With r²SCAN ΔSCF, we obtain for a P atom occupying an Al lattice site (P_Al) in AlN (charge -2, atom: P with 2 N at 1.84 to 1.85 Å and 2 Al at 2.54 Å, part of the defect) (remark: such values missed their lab check, which had only other elements) a core-level P 2p binding-energy shift (relative to P on Al's site at charge +2) of -6.66 eV, an initial-state part of the P 2p shift (relative to P on Al's site at charge +2) of -6.28 eV and a final-state (screening) part of the P 2p shift (relative to P on Al's site at charge +2) of -0.38 eV. With PBEsol ΔSCF on r²SCAN geometries, we obtain for a pair made of a P atom occupying a Si lattice site and a B atom occupying a C lattice site (P_Si–B_C) in 4H-SiC (4H polytype, charge 0, on the C site with 4 Si at 1.89 Å and the Si site with 4 C at 1.88 to 1.89 Å, atom: P with 3 C at 1.84 Å and 1 B at 1.85 Å, part of the defect) (remark: such values missed their lab check, which had only other elements) a core-level P 2p binding-energy shift (relative to P on Si's site at charge +1) of -1.19 eV.